Simulation summary

ZnTe (F-43m), Sb on Te's site
functional: DD-RSH-CAM
remark: not converged with the cell's size; a lower state may be missing; this method missed its lab check on levels
zero-phonon line for electron capture in charge state 0: 2.16 eV
E_rel (e⁻ capture at q = 0): 0.24 eV
mean phonon energy of the q → q − 1 electron-capture transition with q = 0: 22 meV
lower bound to the Huang-Rhys S factor for electron capture at a centre in charge state 0: 11.1
classical energy barrier to non-radiative electron capture by the defect in charge state 0: 3.80 eV
luminescence band maximum for radiative capture of an electron by the defect with charge 0: 1.91 eV

diamond cubic Si (Fd-3m), interstitial vanadium (V, which isn't a vacancy)
functional: DD-RSH-CAM
remark: a lower state may be missing; this method missed its lab check on levels
ZPL energy for hole capture by the +1 charge state: 0.55 eV
lattice reorganization energy λ (h⁺ capture, initial q = +1): 0.06 eV
peak emission energy Eem for hole capture at charge +1 (if radiative): 0.49 eV
full width at half maximum of the emission band at room temperature for hole capture at charge +1: 0.13 eV

ZnInGaO4 (R3m), Nb on Zn's site
functional: r2SCAN with HSE06 band edges + a polaron self-interaction correction
remark: an unsure finite-size correction
ZPL energy for hole capture by the +2 charge state: 2.59 eV
lattice reorganization energy λ (h⁺ capture, initial q = +2): 1.03 eV
average phonon energy for hole capture in charge state +2: 72 meV
lower-bound Huang-Rhys factor for capture of a hole by the defect with charge +2: 14.4
classical barrier ΔEb for non-radiative hole capture in the +2 charge state: 0.59 eV
full width at half maximum of the emission band at room temperature for hole capture at charge +2: 0.68 eV

3C-SiC (F-43m), Ge on C's site
functional: HSE06
zero-phonon line for electron capture in charge state +1: 1.79 eV
E_rel (e⁻ capture at q = +1): 0.37 eV
mean phonon energy of the q → q − 1 electron-capture transition with q = +1: 85 meV
lower bound to the Huang-Rhys S factor for electron capture at a centre in charge state +1: 4.3
classical energy barrier to non-radiative electron capture by the defect in charge state +1: 1.40 eV
luminescence band maximum for radiative capture of an electron by the defect with charge +1: 1.43 eV

HfZrO4 (Cmmm), interstitial Ti
functional: DD-RSH-CAM
remark: a lower state may be missing; this method missed its lab check on levels
ZPL energy for hole capture by the +3 charge state: 3.42 eV
lattice reorganization energy λ (h⁺ capture, initial q = +3): 1.30 eV
average phonon energy for hole capture in charge state +3: 75 meV
lower-bound Huang-Rhys factor for capture of a hole by the defect with charge +3: 17.3
classical barrier ΔEb for non-radiative hole capture in the +3 charge state: 0.87 eV
peak emission energy Eem for hole capture at charge +3 (if radiative): 2.12 eV

ferroelectric TaLiO₃ (R3c), Cl substituting for O (Cl_{O})
functional: r2SCAN with HSE06 band edges + a polaron self-interaction correction
remark: this method missed its lab check on levels
ZPL energy for hole capture by the 0 charge state: 4.89 eV
lattice reorganization energy λ (h⁺ capture, initial q = 0): 0.84 eV
average phonon energy for hole capture in charge state 0: 86 meV
lower-bound Huang-Rhys factor for capture of a hole by the defect with charge 0: 9.8
classical barrier ΔEb for non-radiative hole capture in the 0 charge state: 4.89 eV
full width at half maximum of the emission band at room temperature for hole capture at charge 0: 0.66 eV

zinc-blende ZnSe (F-43m), B on Se's site
functional: r2SCAN with HSE06 band edges
zero-phonon line for electron capture in charge state 0: 1.33 eV
E_rel (e⁻ capture at q = 0): 1.19 eV
mean phonon energy of the q → q − 1 electron-capture transition with q = 0: 16 meV
lower bound to the Huang-Rhys S factor for electron capture at a centre in charge state 0: 75.6
classical energy barrier to non-radiative electron capture by the defect in charge state 0: 0.00 eV

CuAu-I AlGaAs₂, Mo in an interstitial position (Moᵢ), ordered alloy
functional: DD-RSH-CAM
remark: a lower state may be missing; this method missed its lab check on levels
zero-phonon line for electron capture in charge state +1: 1.05 eV
E_rel (e⁻ capture at q = +1): 0.16 eV
mean phonon energy of the q → q − 1 electron-capture transition with q = +1: 29 meV
lower bound to the Huang-Rhys S factor for electron capture at a centre in charge state +1: 5.4
classical energy barrier to non-radiative electron capture by the defect in charge state +1: 1.27 eV
luminescence band maximum for radiative capture of an electron by the defect with charge +1: 0.89 eV

ferroelectric NbLiO₃, Cu substituting for Li (Cu_{Li})
functional: DD-RSH-CAM
remark: a charge may not be stable; this method missed its lab check on levels
zero-phonon line for electron capture in charge state +2: 4.52 eV
E_rel (e⁻ capture at q = +2): 1.36 eV
mean phonon energy of the q → q − 1 electron-capture transition with q = +2: 73 meV
lower bound to the Huang-Rhys S factor for electron capture at a centre in charge state +2: 18.6
classical energy barrier to non-radiative electron capture by the defect in charge state +2: 1.84 eV
luminescence band maximum for radiative capture of an electron by the defect with charge +2: 3.16 eV

2H-MoSe2 (P63/mmc), Br on Se's site
functional: DD-RSH-CAM
remark: this method missed its lab check on levels
ZPL energy for hole capture by the 0 charge state: 0.89 eV
lattice reorganization energy λ (h⁺ capture, initial q = 0): 0.17 eV
average phonon energy for hole capture in charge state 0: 26 meV
lower-bound Huang-Rhys factor for capture of a hole by the defect with charge 0: 6.5
classical barrier ΔEb for non-radiative hole capture in the 0 charge state: 0.77 eV
peak emission energy Eem for hole capture at charge 0 (if radiative): 0.72 eV

zinc-blende BN, Mo substituting for B (Mo_{B})
functional: r2SCAN with HSE06 band edges
ZPL energy for hole capture by the 0 charge state: 4.02 eV
lattice reorganization energy λ (h⁺ capture, initial q = 0): 0.49 eV
average phonon energy for hole capture in charge state 0: 110 meV
lower-bound Huang-Rhys factor for capture of a hole by the defect with charge 0: 4.4
classical barrier ΔEb for non-radiative hole capture in the 0 charge state: 6.39 eV
full width at half maximum of the emission band at room temperature for hole capture at charge 0: 0.55 eV

zinc-blende GeSi (F-43m), W substituting for Ge (W_{Ge})
functional: HSE06
ZPL energy for hole capture by the -1 charge state: 0.80 eV
lattice reorganization energy λ (h⁺ capture, initial q = -1): 0.09 eV
average phonon energy for hole capture in charge state -1: 42 meV
lower-bound Huang-Rhys factor for capture of a hole by the defect with charge -1: 2.1
classical barrier ΔEb for non-radiative hole capture in the -1 charge state: 1.48 eV
peak emission energy Eem for hole capture at charge -1 (if radiative): 0.71 eV

C (Fd-3m), substitutional Ca atom (Ca_{C})
functional: r2SCAN with HSE06 band edges
zero-phonon line for electron capture in charge state 0: 2.78 eV
E_rel (e⁻ capture at q = 0): 0.29 eV
mean phonon energy of the q → q − 1 electron-capture transition with q = 0: 94 meV
lower bound to the Huang-Rhys S factor for electron capture at a centre in charge state 0: 3.1
classical energy barrier to non-radiative electron capture by the defect in charge state 0: 5.38 eV
PL FWHM (300 K, electron capture, initial charge 0): 0.40 eV

zinc-blende GaP (F-43m), Ru in an interstitial position (Ruᵢ)
functional: r2SCAN with HSE06 band edges
remark: a lower state may be missing
zero-phonon line for electron capture in charge state +1: 1.33 eV
E_rel (e⁻ capture at q = +1): 0.20 eV
mean phonon energy of the q → q − 1 electron-capture transition with q = +1: 28 meV
lower bound to the Huang-Rhys S factor for electron capture at a centre in charge state +1: 7.2
classical energy barrier to non-radiative electron capture by the defect in charge state +1: 1.61 eV
PL FWHM (300 K, electron capture, initial charge +1): 0.25 eV

alpha-Si3N4 (P31c), Cr on Si's site, on the 6c site with 4 N neighbours at a mean 1.74 Å
functional: r2SCAN with HSE06 band edges
remark: this method missed its lab check on levels
ZPL energy for hole capture by the -1 charge state: 3.38 eV
lattice reorganization energy λ (h⁺ capture, initial q = -1): 0.82 eV
average phonon energy for hole capture in charge state -1: 95 meV
lower-bound Huang-Rhys factor for capture of a hole by the defect with charge -1: 8.6
classical barrier ΔEb for non-radiative hole capture in the -1 charge state: 2.01 eV
full width at half maximum of the emission band at room temperature for hole capture at charge -1: 0.67 eV

rhombohedral Sb2Te3 (R-3m), Ti on Sb's site
functional: r2SCAN+rVV10 with HSE06 band edges
remark: an unsure finite-size correction; this method missed its lab check on levels
ZPL energy for hole capture by the 0 charge state: 0.22 eV
lattice reorganization energy λ (h⁺ capture, initial q = 0): 0.10 eV

2H-WS2 (P63/mmc), Sb on W's site
functional: DD-RSH-CAM
remark: this method missed its lab check on levels
zero-phonon line for electron capture in charge state 0: 1.32 eV
E_rel (e⁻ capture at q = 0): 0.06 eV
luminescence band maximum for radiative capture of an electron by the defect with charge 0: 1.26 eV
PL FWHM (300 K, electron capture, initial charge 0): 0.13 eV

monoclinic HfO2 (P21/c), interstitial Mn
functional: HSE06
remark: a lower state may be missing; this method missed its lab check on levels
zero-phonon line for electron capture in charge state +3: 3.55 eV
E_rel (e⁻ capture at q = +3): 1.10 eV
mean phonon energy of the q → q − 1 electron-capture transition with q = +3: 61 meV
lower bound to the Huang-Rhys S factor for electron capture at a centre in charge state +3: 18.1
classical energy barrier to non-radiative electron capture by the defect in charge state +3: 1.36 eV
luminescence band maximum for radiative capture of an electron by the defect with charge +3: 2.45 eV

rutile SnO2 (P42/mnm), interstitial Ni
functional: HSE06
remark: a lower state may be missing; this method missed its lab check on levels
zero-phonon line for electron capture in charge state +3: 2.46 eV
E_rel (e⁻ capture at q = +3): 1.08 eV
mean phonon energy of the q → q − 1 electron-capture transition with q = +3: 76 meV
lower bound to the Huang-Rhys S factor for electron capture at a centre in charge state +3: 14.3
classical energy barrier to non-radiative electron capture by the defect in charge state +3: 0.45 eV
luminescence band maximum for radiative capture of an electron by the defect with charge +3: 1.39 eV

Dy₂O₃ (Ia-3), Ta substituting for Dy (Ta_{Dy}), Wyckoff 24d, CN = 6 (O), d_avg = 2.28 Å
functional: DD-RSH-CAM
remark: a charge may not be stable
ZPL energy for hole capture by the +1 charge state: 5.57 eV
lattice reorganization energy λ (h⁺ capture, initial q = +1): 1.15 eV
average phonon energy for hole capture in charge state +1: 75 meV
lower-bound Huang-Rhys factor for capture of a hole by the defect with charge +1: 15.3
classical barrier ΔEb for non-radiative hole capture in the +1 charge state: 4.26 eV
peak emission energy Eem for hole capture at charge +1 (if radiative): 4.42 eV

wurtzite AlN, W in an interstitial position (Wᵢ)
functional: r2SCAN with HSE06 band edges
remark: a lower state may be missing; an unsure finite-size correction
ZPL energy for hole capture by the +1 charge state: 3.00 eV
lattice reorganization energy λ (h⁺ capture, initial q = +1): 0.65 eV
average phonon energy for hole capture in charge state +1: 87 meV
lower-bound Huang-Rhys factor for capture of a hole by the defect with charge +1: 7.5
classical barrier ΔEb for non-radiative hole capture in the +1 charge state: 2.13 eV
full width at half maximum of the emission band at room temperature for hole capture at charge +1: 0.58 eV

β-Ga₂O₃, Rh substituting for Ga (Rh_{Ga}), 4i Wyckoff site, 6 O neighbours, mean distance 2.00 Å
functional: r2SCAN with HSE06 band edges
zero-phonon line for electron capture in charge state +1: 2.38 eV
E_rel (e⁻ capture at q = +1): 0.71 eV
mean phonon energy of the q → q − 1 electron-capture transition with q = +1: 79 meV
lower bound to the Huang-Rhys S factor for electron capture at a centre in charge state +1: 9.0
classical energy barrier to non-radiative electron capture by the defect in charge state +1: 1.00 eV
PL FWHM (300 K, electron capture, initial charge +1): 0.58 eV

zinc-blende GaSb (F-43m), Ru on Ga's site
functional: r2SCAN+rVV10 with HSE06 band edges
remark: an unsure finite-size correction
zero-phonon line for electron capture in charge state +1: 0.61 eV

rhombohedral Bi2Te3 (R-3m), interstitial C
functional: r2SCAN+rVV10 with HSE06 band edges
remark: a lower state may be missing; this method missed its lab check on levels
zero-phonon line for electron capture in charge state -1: 0.50 eV
E_rel (e⁻ capture at q = -1): 0.16 eV
mean phonon energy of the q → q − 1 electron-capture transition with q = -1: 25 meV
lower bound to the Huang-Rhys S factor for electron capture at a centre in charge state -1: 6.3
classical energy barrier to non-radiative electron capture by the defect in charge state -1: 0.19 eV
PL FWHM (300 K, electron capture, initial charge -1): 0.22 eV